Computed values

gas-phase dissociation GeMe2F⁺ → GeMeF⁺ + CH3 / ωB97M-V//ωB97X-D3(BJ) (remark: not checked against measurements) / 0 K dissociation energy: 3.61 eV
the gas-phase dissociation PH2F⁺ → PH2⁺ + F / ωB97M-V//ωB97X-D3(BJ) (remark: not checked against measurements) / 0 K dissociation energy: 4.48 eV
gas-phase dissociation SiH2(NCMe)⁺ → SiH2 + MeCN⁺, NCMe: acetonitrile / ωB97M-V//ωB97X-D3(BJ) (remark: not checked against measurements) / 0 K dissociation energy: 5.94 eV
gas-phase dissociation of the loosely bound GaH(OH2)⁻ complex into GaH⁻ and H2O / ωB97M-V//ωB97X-D3(BJ) (remark: not checked against measurements) / 0 K dissociation energy: 0.42 eV
the gas-phase dissociation SnH3⁺ → SnH2 + H⁺ / ωB97M-V//ωB97X-D3(BJ) (remark: not checked against measurements) / 0 K dissociation energy: 7.93 eV
gas-phase dissociation SiMe2(NMe2)⁻ → SiMe2⁻ + NMe2 / ωB97M-V//ωB97X-D3(BJ) (remark: not checked against measurements) / 0 K dissociation energy: 3.36 eV
SnOBr2⁺ → SnBr2⁺ + O (gas phase) / ωB97M-V//ωB97X-D3(BJ) (remark: not checked against measurements) / 0 K dissociation energy: 2.32 eV
cleavage of free SnOF⁺ into SnO and F with the charge retained on the F fragment / ωB97M-V//ωB97X-D3(BJ) (remark: not checked against measurements; unsure, as CCSD(T) disagrees; a ground state's spin is unsure) / 0 K dissociation energy: 10.32 eV
gas-phase dissociation GaMe(vinyl)⁻ → Ga(vinyl)⁻ + CH3 / ωB97M-V//ωB97X-D3(BJ) (remark: not checked against measurements) / 0 K dissociation energy: 2.51 eV
gas-phase dissociation Zr(MeCp)2Me(OMe)⁺ → Zr(MeCp)2(OMe)⁺ + CH3 / ωB97M-V//ωB97X-D3(BJ) (remark: not checked against measurements) / 0 K dissociation energy: 0.57 eV
gas-phase fragmentation [Al(NCO)3]⁺ → [Al(NCO)2]⁺ + NCO / ωB97M-V//ωB97X-D3(BJ) (remark: not checked against measurements) / 0 K dissociation energy: 1.97 eV
cleavage of free SnCl2(C2H4)⁺ into SnCl(C2H4) and Cl with the charge retained on the Cl fragment / ωB97M-V//ωB97X-D3(BJ) (remark: not checked against measurements) / 0 K dissociation energy: 7.82 eV
the gas-phase dissociation TeCl(NMe2)⁺ → TeCl⁺ + NMe2 / ωB97M-V//ωB97X-D3(BJ) (remark: not checked against measurements) / 0 K dissociation energy: 2.93 eV
gas-phase dissociation CoCp(CNMe)⁺ → CoCp⁺ + CNMe, CNMe: methyl isocyanide / ωB97M-V//ωB97X-D3(BJ) (remark: not checked against measurements) / 0 K dissociation energy: 2.54 eV
gas-phase reaction Se(NCO)2⁻ → Se(NCO)⁻ + NCO / ωB97M-V//ωB97X-D3(BJ) (remark: not checked against measurements) / 0 K dissociation energy: 2.11 eV
gas-phase fragmentation pathway [FeBr]⁻ → [Br]⁻ + Fe / ωB97M-V//ωB97X-D3(BJ) (remark: not checked against measurements) / 0 K dissociation energy: 1.25 eV